DFT results

Calculations on Cu2GaZn3 (P-4m2) with GAM yield a heat of formation of 0.3 eV per atom.
Calculations on PtRuNi2Si2 (P4mm) with LDA yield an average DOS within approximately ±0.2 eV of the Fermi level of 0.699 states/eV per atom.
With HSE, we obtain for TiAgF6 (P-1) (+1.5% biaxial strain in the (001) plane, other dimensions held) a theoretical E$_g$ of 2.6 eV.
Calculations on AuCuBa$_2$ (R3m) with TM (remark: doubtful: the cell isn't fully relaxed) yield a heat of formation of -0.3 eV per atom.